When Ag3As2 (R-3m) is calculated with r2SCAN+rVV10, the magnetic moment per atom is 0.0 μB/atom. We ran r²SCAN on Sc<sub>3</sub>Sn<sub>4</sub>B (P1, No. 1) and found that its magnetic moment per atom is 0.0 μB/atom. When AlMo<sub>3</sub>N<sub>5</sub> (P2/c, No. 13) is calculated with r²SCAN, the magnetic moment per atom is 0.0 μB/atom. We ran r2SCAN+rVV10 on ZrC2O5 (P-1) and found that its magnetic moment per atom is 0.0 μB/atom.